First-principles data

Task: estimate the r2SCAN+rVV10 with HSE06 band edges result for a film of neodymium (0001) on SrMg2Bi2 (0001) (remark: this method failed a lab check: a barrier's change between two metals on one substrate; 4f levels left out).
Answer: electron Schottky barrier 0.284 eV

Task: estimate the r2SCAN+rVV10 with HSE06 band edges result for a film of lanthanum monoselenide (100) on magnesium oxide (100) (remark: this method failed a lab check: a barrier's change between two metals on one substrate).
Answer: electron Schottky barrier 1.97 eV and hole Schottky barrier 4.72 eV

Task: estimate the r2SCAN+rVV10 with HSE06 band edges result for a film of Mo3Te4 (01-12) on AgCd2GaS4 (100) (remark: this method failed a lab check: a barrier's change between two metals on one substrate).
Answer: electron Schottky barrier 0.932 eV and hole Schottky barrier 1.29 eV

Q: What does r2SCAN+rVV10 give for Pnma Co2Si(100) on R-3m YOF(01-12)?
A: The smallest cross-interface atomic separation is 1.87 Å and the interface dipole is 0.546 eV.

Task: estimate the r2SCAN with HSE06 band edges result for the bismuth/silicon (110) metal-semiconductor junction.
Answer: electron Schottky barrier 0.601 eV and hole Schottky barrier 0.518 eV

Task: estimate the r2SCAN+rVV10 with HSE06 band edges result for a film of Co2FeGa (110) on Ba3As14 (010) (remark: this method failed a lab check: a barrier's change between two metals on one substrate).
Answer: electron Schottky barrier 0.868 eV and hole Schottky barrier 0.891 eV

Task: estimate the r2SCAN+rVV10 result for a cesium lead fluoride (100)/calcium oxide (100) stack.
Answer: ideal work of separation (W_sep) 0.784 J/m2, smallest cross-interface atomic separation 2.30 Å and interface dipole 0.710 eV

Q: What does r2SCAN+rVV10 give for a zinc metatitanate (0001)/tungsten disulfide (0001) stack?
A: The ideal work of separation (W_sep) is 0.534 J/m2, the smallest cross-interface atomic separation is 2.63 Å and the interface dipole is 0.620 eV.